Compound & Space group & System & Functional & Remark & Result \\
\hline
gallium trifluoride & R-3c & Fe$_\text{Ga}$ defect, 1/8 substitution & PBEsol+U & - & net spin moment of the cell 5 μB; largest spin moment on one atom 4.512 μB \\
RbPb2PBr2 & P-6m2 & Ge substituting for P, 1 in 4 & DFT (PBEsol) & doubtful: the moment doesn't fit the electron count, so bands are partly filled on this k-mesh & net spin moment of the cell 0.556 μB; largest spin moment on one atom 0.178 μB \\
TaVO$_5$ & Pnma & W$_\text{V}$ defect, 1/4 substitution & WC & doubtful & net spin moment of the cell 0.494 μB; largest spin moment on one atom 0.165 μB \\
W2SSe2Te & P3m1 & P substituting for Se (site 2 of 2), 5.56% P & r²SCAN+D3(BJ) & - & net spin moment of the cell 1.002 μB; largest spin moment on one atom 0.151 μB \\
Al$_4$TeSe$_2$S & P3m1 & I$_\text{Se}$ defect (site 2 of 2), 1/8 substitution & PBE+D3(BJ) & doubtful: the moment doesn't fit the electron count, so bands are partly filled on this k-mesh & net spin moment of the cell 0.781 μB; largest spin moment on one atom 0.041 μB \\
cubic perovskite KTO & - & Ba$_\text{K}$ defect, with 25% barium & DFT (PBE) & doubtful & net spin moment of the cell 0.250 μB; largest spin moment on one atom 0.047 μB \\
ZnSnO$_2$ & Pm & N$_\text{O}$ defect (3-fold site), with 6.25% nitrogen & DFT (PBE) & - & net spin moment of the cell 0.999 μB; largest spin moment on one atom 0.180 μB \\
Sn2PtS5Se & P3m1 & Rh substituting for Pt, 1 in 4 & DFT (PBE) & doubtful & net spin moment of the cell 0.000 μB; largest spin moment on one atom 0.000 μB \\
WSSe & P-6m2 & v$_\text{W}$[0] defect (next to 6 S), 24-atom supercell & DFT (LDA) & doubtful & net spin moment of the cell 0.000 μB \\
TiBrCl & P4/nmm & v$_\text{Cl}$[0] defect, 24-atom supercell & DFT (LDA) & - & net spin moment of the cell 17 μB; largest spin moment on one atom 1.571 μB \\
HgPbO$_3$ & R-3c & N$_\text{O}$ defect, with 16.7% nitrogen & DFT (LDA) & - & net spin moment of the cell 1.007 μB; largest spin moment on one atom 0.981 μB \\
Nowotny–Juza lithium zinc phosphide & - & v$_\text{P}$[0] defect, 24-atom supercell & DFT (r2SCAN) & doubtful & net spin moment of the cell 0.156 μB; largest spin moment on one atom 0.009 μB \\
Mg3Zn2O5 & I4/mmm & neutral Zn vacancy, 50-atom cell & WC & doubtful: the moment doesn't fit the electron count, so bands are partly filled on this k-mesh & net spin moment of the cell 0.666 μB; largest spin moment on one atom 0.093 μB \\
MgZnSnGeO6 & R3 & Ag substituting for Mg, 1 in 4 & DFT (PBEsol) & - & net spin moment of the cell 0.999 μB; largest spin moment on one atom 0.421 μB \\
PbCaTi$_2$O$_6$ & Pmm2 & F$_\text{O}$ defect (site 2 of 4), with 16.7% fluorine & DFT (PBEsol) & doubtful: the moment doesn't fit the electron count, so bands are partly filled on this k-mesh & net spin moment of the cell 0.746 μB; largest spin moment on one atom 0.389 μB \\
In$_3$AlP$_2$As$_2$ & R3m & Ge$_\text{P}$ defect (next to 1 Al and 3 In), with 12.5% germanium & AM05 & doubtful: the moment doesn't fit the electron count, so bands are partly filled on this k-mesh & net spin moment of the cell 0.528 μB; largest spin moment on one atom 0.135 μB \\